Formula; Space group; Functional; CIELAB lightness L*; Colour parameter a*; Yellowness (b*); Chroma (C*_ab)
Sr2MgPd4Zn3; P-4m2, #115; r²SCAN; 85; -1; 12; 13